Compound	Space group	Case	Functional	Remark	Magnetic moment [μB per atom]
CrPd4(001) surface	I4/m	5.8 Å thick layer	DFT-r2SCAN	not the ground state	0.70
Fe9Ge(010) surface	C2/m	7.9 Å thick layer	HSE12s	-	2.76